{"compound": "In₂PAs", "space_group": "Cm", "method": "DFT-PBE", "ΔHf [eV per atom]": -0.23}
{"compound": "TaW₂Mo₂C₅", "space_group": "P3m1", "system": "P3m1 order with 7% unlike pairs", "method": "revPBE", "remark": "doubtful: it includes the strain energy of another functional's geometry", "ΔHf [eV per atom]": -0.20}
{"compound": "Cd₂MgMoO₆", "space_group": "I4/m", "method": "DFT (LDA)", "remark": "doubtful: it includes the strain energy of another functional's geometry", "ΔHf [eV per atom]": -1.95}
{"compound": "Mn₂Ni₄ZnGe", "space_group": "C2/m", "method": "MACE-MPA-0 (machine-learned potential)", "ΔHf [eV per atom]": -0.22}
{"compound": "NbMo₂CN₂", "space_group": "P-6m2", "method": "DFT-PBE", "remark": "doubtful: it includes the strain energy of another functional's geometry", "ΔHf [eV per atom]": -0.61}
{"compound": "BiSbSe3", "system": "sheet", "method": "DFT (LDA)", "ΔHf [eV per atom]": -0.22}
{"compound": "Ta₄NbVC₂N₄", "space_group": "P3m1", "method": "rSCAN", "remark": "doubtful: it includes the strain energy of another functional's geometry", "ΔHf [eV per atom]": -0.99}
{"compound": "AgSb₂Au", "space_group": "Cmmm", "method": "DFT-PBEsol", "remark": "doubtful: it includes the strain energy of another functional's geometry", "ΔHf [eV per atom]": 0.20}
{"compound": "PbZnSe₂", "space_group": "P-6m2", "method": "rev-vdW-DF2", "ΔHf [eV per atom]": -0.36}
{"compound": "calcium dicarbide-II", "space_group": "C2/c", "experimental value": "CaC2 (C11, I4/mmm): formation enthalpy = -59.8 kJ/mol (298 K)", "method": "r2SCAN+D4", "remark": "doubtful: it includes the strain energy of another functional's geometry", "ΔHf [eV per atom]": -0.19}
{"compound": "Y3InN4", "space_group": "Cmmm", "method": "DFT (LDA)", "ΔHf [eV per atom]": -1.58}
{"compound": "PbZrO₂Se", "space_group": "P4/mmm", "method": "DFT-PBEsol", "ΔHf [eV per atom]": -1.88}